Simulation summary

revPBE gives Cu3Au-type Pt3In (biaxially strained by -1.6% in the (111) plane) a DOS at the Fermi level of 0.765 states/eV per atom and a mean carrier speed at the Fermi energy of 3.970 10⁵ m/s.